Simulation summary

Cd<sub>4</sub>CuAs<sub>3</sub> [P-6m2] by GGA-PBEsol -> formation energy 0.13 eV/atom
Nb<sub>2</sub>CN [Fd-3m] by optB86b-vdW -> calculated band gap 0.00 eV